First-principles data

rhombohedral ordered Ge1.5Si1.5N4 [R3], neutral N_i, supercell size: 28 atoms
functional: DFT (r2SCAN)
total spin moment per cell: 1 Bohr magnetons
largest on-site spin moment: 0.332 Bohr magnetons